DFT results

When a (001)-oriented surface of C49 TiSi₂ [Cmcm] (5.4 Å thin film) is calculated with PBE, the surface energy per unit area is 1.70 J m⁻².
We ran PBEsol on a (001)-oriented surface of tetragonal WSi₂ [I4/mmm] (3.9 Å thin film) and found that its surface energy per unit area is 2.68 J m⁻².
We ran EAM (force field) on a (110)-oriented surface of AuPt [P4/mmm] (12.1 Å thin film) and found that its surface energy per unit area is 1.46 J m⁻².
We ran PET-OMat-S (machine-learned potential) on a (010)-oriented surface of ordered In₀.₅Ga₀.₂₅Al₀.₂₅N [Cm] (8.4 Å thin film) and found that its surface energy per unit area is 1.43 J m⁻².
When the (010) surface of Ni2GeSi [Pmc21] (5.6 Å film) is calculated with PBEsol, the surface energy per unit area is 2.21 J m⁻².
We ran PBE on a (110)-oriented surface of HfSnO₄ [I4₁md] (4.8 Å thin film) and found that its surface energy per unit area is 1.15 J m⁻².
When a (001)-oriented surface of rutile SnO₂ (4.8 Å thin film) is calculated with rigid-ion Morse (force field), the surface energy per unit area is 2.68 J m⁻².
We ran PBEsol on a (001)-oriented surface of ordered Sc₀.₅Ga₀.₅N [Fd3̄m] (10.9 Å thin film) and found that its surface energy per unit area is 1.08 J m⁻².
We ran PBE on a (0001)-oriented surface of AlCo₂Si₂ [P3̄m1] (13.9 Å thin film) and found that its surface energy per unit area is 1.59 J m⁻².
We ran PW91 on a (101̄0)-oriented surface of Al₂Zn [P3̄m1] (7.3 Å thin film) (remark: doubtful: it includes the strain energy of another functional's geometry) and found that its surface energy per unit area is 0.78 J m⁻².
We ran PET-OMAD-S (machine-learned potential) on the (100) surface of Mo2CoS4 [C2/m] (5.6 Å film) and found that its surface energy per unit area is 2.67 J m⁻².
When a (001)-oriented surface of AgAu₆ [C2/m] (6.4 Å thin film) is calculated with PET-OMAD-S (machine-learned potential), the surface energy per unit area is 1.22 J m⁻².
We ran WC on a (101̄0)-oriented surface of BiMn [P6₃/mmc] (14.6 Å thin film) (remark: doubtful: it includes the strain energy of another functional's geometry) and found that its surface energy per unit area is 0.83 J m⁻².
We ran SevenNet-0 (machine-learned potential) on a (112̄0)-oriented surface of GaBAs₂ [R3m] (5.5 Å thin film) and found that its surface energy per unit area is 0.40 J m⁻².
When the (11-20) surface of wurtzite ZnS [P63mc] (7.7 Å film) is calculated with PBE+D3 (remark: doubtful: it includes the strain energy of another functional's geometry), the surface energy per unit area is 0.69 J m⁻².
We ran PBEsol on a (010)-oriented surface of AuCa₃ [Pnma] (9.7 Å thin film) and found that its surface energy per unit area is 0.55 J m⁻².
When the (110) surface of cubic BAs [F-43m] (5.1 Å film) is calculated with LDA (remark: doubtful: it includes the strain energy of another functional's geometry), the surface energy per unit area is 1.87 J m⁻².
When a (010)-oriented surface of Pd₇Se₂ [P2₁/c] (5.3 Å thin film) is calculated with PBEsol, the surface energy per unit area is 1.16 J m⁻².
When a (110)-oriented surface of half-Heusler AgMgSb (11.4 Å thin film) is calculated with PBEsol, the surface energy per unit area is 0.74 J m⁻².
When a (111)-oriented surface of α-Li₂O (7.9 Å thin film) is calculated with r2SCAN, the surface energy per unit area is 0.66 J m⁻².
We ran PET-MAD-S 1.6 (machine-learned potential) on a (010)-oriented surface of SnS [Pnma] (6.0 Å thin film) and found that its surface energy per unit area is 0.52 J m⁻².
When a (110)-oriented surface of ZnCo₂Fe [P4/mmm] (6.1 Å thin film) is calculated with PBE, the surface energy per unit area is 1.98 J m⁻².
We ran LDA on a (100)-oriented surface of PdS₂ [Pbca] (8.3 Å thin film) and found that its surface energy per unit area is 0.91 J m⁻².
When the (001) surface of rock-salt YSb [Fm-3m] (12.2 Å film) is calculated with SevenNet-0 (machine-learned potential), the surface energy per unit area is 0.53 J m⁻².